{"formula": "AgNiSb2", "sg": "P-3m1", "xc": "SevenNet-0 (machine-learned potential)", "lowest zone-center optical phonon frequency (negative if imaginary) [cm⁻¹]": 47.30}
{"formula": "Al2CO", "sg": "R-3m", "case": "at 6 GPa", "xc": "DFT-r2SCAN", "mean atomic volume [Å³ per atom]": 9.6}
{"formula": "caesium hexachloroniobate(V)", "sg": "R-3", "case": "external pressure of 2 GPa", "xc": "DFT-HSE06", "theoretical VBM–CBM gap [eV]": 3.41}
{"formula": "In3Co3Ir3HfLu2", "sg": "Imm2", "xc": "DFT-HSE06", "remark": "not the ground state", "formation energy per atom [eV atom⁻¹]": -0.62}
{"formula": "BeNa2GeSe3S", "sg": "P1", "case": "-1.5% biaxial strain parallel to (001)", "xc": "DFT-HSE06", "theoretical minimum direct energy gap [eV]": 3.288}
{"formula": "Al6TiSc", "sg": "Fm-3m", "xc": "TM", "mean atomic volume [Å³ per atom]": 16.1}
{"formula": "wurtzite cadmium(II) sulfide", "case": "under uniaxial strain of +2% in the [0001] direction, other dimensions fixed", "xc": "AM05", "remark": "doubtful", "static εr": 9.9, "measured": "unstrained CdS (hexagonal, P63mc): static permittivity 8.9 (single crystal)"}
{"formula": "HgCd3S3Se", "sg": "Pm", "xc": "r2SCAN+D4", "hole effective mass (harmonic mean over directions) [mₑ]": 0.270}